DFT (r2SCAN) gives rhombohedral Sc21Zr6N26 (space group R-3m) a contrast of the reflectance between polarisations at 555 nm of 0 points.